DFT results

[r²SCANh] Al2BaSiSe6 in P1, No. 1, +2.4% biaxial strain in (010), no Poisson relaxation: calculated smallest direct gap = 3.726 eV
[HSE06] Cu2AgZn in P4/mmm (remark: doubtful: it relaxed to a cell whose proportions differ from the given one's by over 8%): density of states within about 0.2 eV of the Fermi energy = 0.232 states/eV per atom, mean carrier speed at the Fermi energy = 13.16 10⁵ m/s
[r2SCAN] ZnZr4SiC2 in P-6m2, No. 187: density of states within about 0.2 eV of the Fermi energy = 0.513 states/eV per atom
[r2SCAN] Mo2Nb in Cmcm, No. 63: cell volume per atom = 16.4 Å³/atom
[MS-PBEl] Hg3Cd2SSeTe3 in Cm, No. 8 (remark: doubtful: it includes the strain energy of another functional's geometry): mixing enthalpy with respect to Cm Cd5SSeTe3 and Cm Hg5SSeTe3 = -4.358 meV per atom
[r2SCAN] Zn4Si in I-42m, No. 121: cell volume per atom = 16.9 Å³/atom
[LDA] PbSn4Se5 in C2/m: cell volume per atom = 25.9 Å³/atom
[AM05] MgNaRbO2 in C2/c, No. 15, -1.5% equibiaxial strain in (001): cell volume per atom = 16.1 Å³/atom
[MS-PBEl] Ga3AlPd4 in Im-3m, No. 229: cell volume per atom = 14.2 Å³/atom
[PET-OMAD-S+D3(BJ) (machine-learned potential)] GaBAs2 in P-4m2, No. 115, pressurized to 12 GPa: mean κ_lat (T = 300 K) = 54.92 W/(m·K), in-plane (⊥ c) lattice thermal conductivity at 300 K = 61.92 W/(m·K), lattice thermal conductivity in the c direction at 300 K = 40.90 W/(m·K), Tr(κL)/3 at 300 K with zero isotopic mass variance = 56.69 W/(m·K)
[r2SCAN] GaAlP2 in Pmn2_1, No. 31: cell volume per atom = 20.4 Å³/atom
[r2SCAN] Ti3GeO8 in C222, No. 21: transverse acoustic velocity vT in polycrystalline form = 4.059 km/s, θD from the mean sound velocity = 606.0 K
[PBEsol] Ta2Si3C4Ge in I-4m2, No. 119, -3% equibiaxial strain in (110) (remark: doubtful): strain energy = 16.85 meV per atom
[PBEsol] YAsTe in P4/nmm, No. 129, keeping the ScAsTe lattice: lowest zone-center optical phonon frequency (negative if imaginary) = 64.13 cm-1
[PBEsol] MgZn2Nb in P4/mmm, No. 123: single-crystal elastic constant C13 = 89.58 GPa, single-crystal elastic constant C33 = 167.8 GPa, single-crystal elastic constant C44 = 92.66 GPa, ħω_p (directional average) = 4.293 eV, in-plane Drude plasma frequency = 4.032 eV, bare c-axis plasma frequency ωp,c = 4.773 eV
[r2SCAN] SnKS3 in P-1, No. 2: low-frequency dielectric constant = 9.9
[PBEsol] Au4Sr4As3P in Imm2, No. 44: transverse acoustic velocity vT in polycrystalline form = 1.676 km/s, θD from the mean sound velocity = 190.6 K
[r2SCAN] HfAgPtZn in I-4m2, on the lattice of HfRhPtZn: density of states within about 0.2 eV of the Fermi energy = 0.459 states/eV per atom, mean carrier speed at the Fermi energy = 4.417 10⁵ m/s, ħω_p (directional average) = 4.197 eV, in-plane Drude plasma frequency = 4.511 eV, bare c-axis plasma frequency ωp,c = 3.485 eV, directionally averaged resistivity–mean free path product = 14.12 10⁻¹⁶ Ω m²
[PBEsol] AgLuYO2 in I4mm, No. 107: cell volume per atom = 17.1 Å³/atom
[rVV10] Zr2Te3SeCl4 in Cm, No. 8: ΔEf = -1.28 eV per atom
[r2SCAN] Ta2W2Co in I4/mmm (remark: not the ground state): density of states within about 0.2 eV of the Fermi energy = 0.477 states/eV per atom, spin polarization near the Fermi level = 43.02 %, largest on-site spin moment = 1.697 μ_B
[G0W0+BSE] K2RbBr3 in P-3m1, No. 164, keeping the RbK2I3 lattice: lowest direct exciton binding energy = 1.146 eV, energy of the first bright exciton = 5.939 eV, BSE refractive index at 589 nm = 1.560
[optPBE-vdW] CoV3Hf2 in R-3m, No. 166, under uniaxial strain of -2% in the [11-20] direction: cell volume per atom = 15.6 Å³/atom
[RPA@r²SCAN] SrSn2TeS2 in C2 (remark: doubtful: the cell and its end members may not have kept one structure): mixing enthalpy with respect to Immm SrSn2Te3 and Immm SrSn2S3 = 40.26 meV per atom